Calculated properties

DFT-LDA run on IrPdGe (P-62m) finished: near-Fermi-level density of states (DOS, window half-width ≈ 0.2 eV) = 0.653 states/eV per atom
DFT (PBEsol) run on Na2K2SSe (P4mm, #99) finished: cell volume per atom = 26.9 Å^3/atom
HSE06 hybrid DFT run on Bi2As2STe5 (R3m, #160) finished: m_e* = 0.14 m₀
r2SCAN meta-GGA run on Ti3S3Se2Te (R3, #146), ε_[0001] = +3.6%, uniaxial finished: near-Fermi-level density of states (DOS, window half-width ≈ 0.2 eV) = 0.281 states/eV per atom
HSE06 hybrid DFT run on AgBaC2 (P4/mmm, #123) finished: computed band-gap energy = 0.00 eV
r2SCAN meta-GGA run on Al2GaB2N5 (Imm2, #44), external pressure of 8 GPa finished: first-shell N bond distance (max.) = 1.909 Å, volumetric change = -2.915 %
r2SCAN meta-GGA run on NiNb2 (I4/mcm, #140) (remark: without LO-TO splitting) finished: highest optical phonon frequency at Γ = 318 cm^-1
HSE06 hybrid DFT run on Ru2AlSi (Fm-3m), +1% uniaxial strain along [110] finished: cell volume per atom = 12.5 Å^3/atom